Formula	Space group	Functional	Formation energy [eV/atom]
YTa₄C₅	No. 87	r²SCAN	-0.6
Li₄Sn	No. 12	r²SCAN+rVV10	-0.4